DFT results

[PBEsol] Pb4S2SeTe (No. 12): transverse elastic wave velocity in the polycrystal = 1.911 km/s, θD from the mean sound velocity = 208.0 K
[r2SCAN] Ca5SSe4 (Immm): transverse elastic wave velocity in the polycrystal = 3.237 km/s, θD from the mean sound velocity = 361.6 K
[PBEsol] Al2GaN4Sc (No. 6): transverse elastic wave velocity in the polycrystal = 4.492 km/s, θD from the mean sound velocity = 661.2 K
[PBEsol] Na2AgF3 (Immm): transverse elastic wave velocity in the polycrystal = 2.110 km/s, θD from the mean sound velocity = 298.1 K
[r2SCAN] S2Se2SiSn (No. 5): transverse elastic wave velocity in the polycrystal = 1.859 km/s, θD from the mean sound velocity = 203.2 K
[MACE-MPA-0+D3(BJ) (machine-learned potential)] CdInO4Sc (No. 74): transverse elastic wave velocity in the polycrystal = 2.812 km/s, θD from the mean sound velocity = 393.6 K
[PBEsol] SnCO2Cl (C2/m): transverse elastic wave velocity in the polycrystal = 1.635 km/s, θD from the mean sound velocity = 208.9 K
[PET-OMat-S (machine-learned potential)] Ba2Ca6La3Sr (No. 107): transverse elastic wave velocity in the polycrystal = 1.717 km/s, θD from the mean sound velocity = 159.5 K
[PET-OMat-S (machine-learned potential)] CaN6Sr2Zr3 (No. 12): transverse elastic wave velocity in the polycrystal = 4.414 km/s, θD from the mean sound velocity = 597.8 K
[PBEsol] AlO6ScY2 (No. 12): transverse elastic wave velocity in the polycrystal = 3.865 km/s, θD from the mean sound velocity = 576.1 K
[HSE06] AlCd2In3O8 (No. 166): transverse elastic wave velocity in the polycrystal = 2.955 km/s, θD from the mean sound velocity = 420.2 K
[PBEsol] HfTaRh2 (P-1): transverse elastic wave velocity in the polycrystal = 1.829 km/s, θD from the mean sound velocity = 241.8 K
[SevenNet-0 (machine-learned potential)] HgMgSe3TeZn2 (No. 8): transverse elastic wave velocity in the polycrystal = 1.689 km/s, θD from the mean sound velocity = 186.9 K
[PET-OMat-S (machine-learned potential)] GeMgPdSnSr (No. 20): transverse elastic wave velocity in the polycrystal = 2.095 km/s, θD from the mean sound velocity = 243.1 K
[SevenNet-0 (machine-learned potential)] Ca4NiPdRh2Zn2 (No. 8): transverse elastic wave velocity in the polycrystal = 1.955 km/s, θD from the mean sound velocity = 238.7 K
[PET-OMAD-S (machine-learned potential)] IrRh5V2 (No. 139): transverse elastic wave velocity in the polycrystal = 3.692 km/s, θD from the mean sound velocity = 514.8 K
[MACE-MPA-0 (machine-learned potential)] Ag2CdGeSeTe3 (No. 8): transverse elastic wave velocity in the polycrystal = 1.399 km/s, θD from the mean sound velocity = 147.9 K
[PET-OMat-S (machine-learned potential)] Ge3Pd5Pt (No. 38): transverse elastic wave velocity in the polycrystal = 1.800 km/s, θD from the mean sound velocity = 242.7 K
[PBEsol] L10 PtV: transverse elastic wave velocity in the polycrystal = 3.255 km/s, θD from the mean sound velocity = 449.6 K
[PBEsol] SnZn4Te2Se3 (Cm): transverse elastic wave velocity in the polycrystal = 1.667 km/s, θD from the mean sound velocity = 187.8 K
[PET-OMAD-S (machine-learned potential)] Ge2P3PbW6 (No. 35): transverse elastic wave velocity in the polycrystal = 2.820 km/s, θD from the mean sound velocity = 371.0 K
[MACE-MPA-0 (machine-learned potential)] Ca3O4Sr (No. 215): transverse elastic wave velocity in the polycrystal = 2.854 km/s, θD from the mean sound velocity = 354.8 K
[PBEsol] BiBr3Cl3Li2Rb (No. 1): transverse elastic wave velocity in the polycrystal = 1.362 km/s, θD from the mean sound velocity = 143.4 K
[HSE06] GaIn2Mg2Ru (No. 12): transverse elastic wave velocity in the polycrystal = 2.594 km/s, θD from the mean sound velocity = 319.6 K